Calculated properties

Crystal & Symmetry & Case & Method & Remark & E_f [eV atom⁻¹] & expt. \\
\hline
Fe9Ge & C2/m & spins ferromagnetic & GGA-PBEsol & - & -0.06 & - \\
TaPt4S6Se4 & No. 156 & - & r2SCAN+rVV10 & - & -0.59 & - \\
HfCuIn & No. 189 & - & r²SCAN & - & -0.22 & - \\
WCo3 & No. 166 & - & GGA-PBEsol & - & -0.13 & - \\
RbNa2AgO2 & No. 139 & - & GGA-PBEsol & - & -1.00 & - \\
Na2NiS2 & No. 72 & - & GGA-PBEsol & not the ground state & -0.75 & - \\
AuAg & No. 11 & - & HSE & - & -0.05 & Ag0.5Au0.5 (alloy, Fm-3m): formation enthalpy -0.95 kcal/mol, or -0.0412 eV/atom (solid solution) \\
La2Ni2Au3 & No. 12 & - & vdW-DF2 & doubtful: it includes the strain energy of another functional's geometry & -0.54 & - \\